Calculated properties

DFT (r2SCAN) predicts that MgSn₂TeO₆ (Fm3̄m, no. 225) (fixed MgPb₂TeO₆ cell) has a CBM effective mass of 0.31 m_0.
DFT-PBEsol predicts that cubic rubidium germanium iodide (remark: doubtful: the gap is so narrow that the bands may be inverted) has a CBM effective mass of 0.05 m_0.
DFT (LDA) predicts that ZnHfSi₂O₇ (C2, no. 5) has a CBM effective mass of 0.51 m_0.
DFT-PBE predicts that zinc-blende AlP (F-43m) (+1.6% biaxial strain in the (111) plane, other dimensions held) has a CBM effective mass of 0.34 m_0.
GFN1-xTB (tight binding) predicts that GeSi₂N₄ (Pm, no. 6) ((100) in-plane biaxial strain of -1.2%) has a CBM effective mass of 0.86 m_0.
DFT-PBEsol gives a free-standing 2D crystal of Sb₄Se₃Te₃ (+3% equibiaxial in-plane strain) a CBM effective mass of 0.10 m_0.
PBE+D3(BJ) predicts that Ga₂AlAs₃ (P4̄m2, no. 115) has a CBM effective mass of 0.06 m_0.
DFT (r2SCAN) gives Ta2O5 (Cmmm) (+1.6% uniaxial strain along [100]) (remark: doubtful) a CBM effective mass of 0.43 m_0.
DFT-PBEsol predicts that InScGaAlO6 (R3) (+1.5% uniaxial strain along [0001], other dimensions held) has a CBM effective mass of 0.33 m_0.
AM05 gives Rb₂NiF₆ (rubidium hexafluoronickelate(IV)) (Fm3̄m, no. 225) a CBM effective mass of 3.80 m_0.
PBE+D3 predicts that MgZn₄S₅ (R3m, no. 160) has a CBM effective mass of 0.19 m_0.
DFT (r2SCAN) gives Ge₂CO₆ (C222, no. 21) a CBM effective mass of 0.48 m_0.
DFT (LDA) gives MoWSSe₃ (P3m1, no. 156) (+3% [0001] uniaxial strain, lateral dimensions fixed) (remark: doubtful) a CBM effective mass of 0.60 m_0.
PBE+D4 predicts that BaAlAsO3F2 (P-62c) has a CBM effective mass of 1.70 m_0.
DFT (r2SCAN) predicts that ZnSnO₂ (P4mm, no. 99) (remark: doubtful) has a CBM effective mass of 0.32 m_0.
rev-vdW-DF2 predicts that HfZrO₄ (HZO) (P2₁/m, no. 11) has a CBM effective mass of 1.45 m_0.